| Compound | System | Functional | Remark | Result |
|---|---|---|---|---|
| HBr/m-WO₃(001) at a coverage of 3.7 HBr per nm², starting from the clean surface | reaction HBr(g) → HBr(surface, split or whole), 1.08 nm² surface cell | r2SCAN+rVV10 | not checked against measurements | average reaction energy from zero to this coverage -1.00 eV; mean ΔE_rxn from 2.8 nm⁻² up to this coverage -1.03 eV |
| solution equilibrium C₄H₆O₅ ⇄ C₄H₅O₅⁻ + H⁺ (solvent: water) | ligand, in any protonation state: L-malate | DLPNO-CCSD(T)/CBS//B3LYP-D4 plus ωB97M-V/SMD solvation with no outer waters and a literature proton hydration energy | the same calculation in ωB97M-V/SMD missed its lab check; the method's mean absolute error on like measurements is 3.2 log units | acid dissociation exponent at 25 °C 5.5 |
| argutite (germanium(IV) oxide) | Hg incorporated on the Ge sublattice (HgGe), charge -1, spin 1/2, about D2h symmetry, nucleus: Ge with 6 O at 1.78 to 1.93 Å, 3.5 Å from the atom with the most spin, mean of 4 alike | r2SCAN on HSE06 geometries | the isotropic part lacks core polarization | isotropic ⁷³Ge hyperfine constant 1.57 MHz; b(⁷³Ge) (hyperfine tensor with A∥ = a + 2b) -0.05 MHz |
| non-crystalline GeSe | reaction Ge-Se + H2O → Ge-OH + H-Se of one molecule with one Ge-Se bond, at one 2.47 Å bond picked as typical, with the attacked Ge bonded to 2 Se and 2 Ge, and the leaving Se to 3 Ge at angles of 111° and 116° to the bond | rev-vdW-DF2 on r2SCAN+rVV10 geometries | the same calculation in r2SCAN+rVV10 missed its lab check on reaction energies; a learned potential made the glass | energy change on reaction, starting from the free gas and the gas-free glass (negative when favoured) 0.85 eV |